[PBE+D3(BJ)] trigonal MgPbI4 (P-3m1), V(Pb)⁰, 24-atom cell: calculated widest gap in the density of states around EF = 2.529 eV, calculated E_LUMO − E_HOMO = 0.000 eV
[HSE06@PBE] zinc selenide (ZnSe), O(i)⁰, 32-atom cell: calculated widest gap in the density of states around EF = 2.109 eV, calculated E_LUMO − E_HOMO = 2.109 eV [measured: undoped ZnSe (zincblende, F-43m): band gap = 2.82 eV (direct)]
[r²SCANh] NaCl-type rubidium bromide, V(Br)⁰, 32-atom cell: calculated widest gap in the density of states around EF = 4.117 eV, calculated E_LUMO − E_HOMO = 0.808 eV, maximum atom-resolved spin moment = 0.009 μ_B [measured: undoped RbBr (NaCl structure, Fm-3m): band gap = 7.2 eV]
[B3LYP] monoclinic HfTi2GeO8 (P2/m): calculated widest gap in the density of states around EF = 3.502 eV, calculated E_LUMO − E_HOMO = 3.502 eV
[LDA] body-centered tetragonal carbon, V(C)⁰, 32-atom cell (remark: doubtful: the moment doesn't fit the electron count, so bands are partly filled on this k-mesh): calculated widest gap in the density of states around EF = 0.739 eV, calculated E_LUMO − E_HOMO = 0.000 eV [measured: undoped C (diamond, Fd-3m): band gap = 5.5 eV (bulk)]
[MS2] trigonal InGa2N3 (P3m1), In(Ga)⁰ (site 4 of 4), 36-atom cell: calculated widest gap in the density of states around EF = 0.476 eV, calculated E_LUMO − E_HOMO = 0.476 eV
[HSE06] triclinic Cd5Hg2ZnSe8 (P1): calculated widest gap in the density of states around EF = 1.093 eV, calculated E_LUMO − E_HOMO = 1.093 eV
[r²SCAN+D4] Se (P3121), Sb substituting for Se, 1 in 27: calculated widest gap in the density of states around EF = 0.532 eV, calculated E_LUMO − E_HOMO = 0.000 eV [measured: undoped Se (hexagonal (grey, metallic), P3121): band gap = 1.79 eV (300 K)]